formula & system & functional & remark & local p-channel spin population (PAW-sphere projection) [electrons] \\
\hline
m-ZrO₂ & indium replacing zirconium, charge 0, spin 1/2, about C1 symmetry, nucleus: O with 3 Zr at 2.10 to 2.17 Å and 1 O at 2.33 Å, 2.33 Å from the atom with the most spin & HSE06 & a lower, rearranged state exists & 0.245 \\